First-principles data

DFT (r2SCAN) gives the Y-Ir-Ag-Al compound Y2IrAgAl4 [No. 38] a mean Bader basin volume (Y) of 16.0 Å³, a mean Bader basin volume (Ir) of 37.6 Å³, a mean Bader basin volume (Ag) of 29.8 Å³ and a mean Bader basin volume (Al) of 13.7 Å³.